Calculated properties

Compound	Case	Functional	Remark	Result
HfO2:Al (Pca2₁, Al on 6.25% of cation sites, 1.56% of O sites vacant for charge balance), dopants filling adjacent (010) cation planes in turn	zero stress, Hf30Al2O63 supercell, single domain, axis 1 ∥ long axis, axis 3 ∥ P (fluorite reference)	PBEsol	not checked against measurements	stiffness coefficient C44 80 GPa; stiffness coefficient C55 69 GPa; stiffness coefficient C66 110 GPa
gas-phase dissociation ZnCl(OiPr) → ZnCl + OiPr	-	PBE0-D3(BJ)//ωB97X-D3(BJ)	not checked against measurements	bond dissociation energy (BDE) at 0 K 3.41 eV